Calculated properties

Compound; Symmetry; System; Method; Volume per atom [Å³/atom]
AlNb₂C₂; Immm, #71; -; HSE06 hybrid DFT; 12
CuAgCdSnSe₄; I-4, #82; -; PET-OMat-S (machine-learned potential); 27
Ta₆W₄CuRh; I4/mmm, #139; -; r2SCAN meta-GGA; 16
PtF2Br2; Cmmm; -; r²SCAN+D3(BJ); 19
CuAlF₆; R-3, #148; -; HSE06 hybrid DFT; 11
Mg₂Hg₂Se₃Te; R3m, #160; under biaxial strain of -1% in the (11-20) plane; r2SCAN meta-GGA; 29
L12 PtPd₃; Pm-3m, #221; under biaxial strain of -2% in the (001) plane; r2SCAN meta-GGA; 15
B₄P₃Sb; P3m1, #156; under uniaxial strain of +0.5% in the [1-100] direction; BEEF-vdW; 13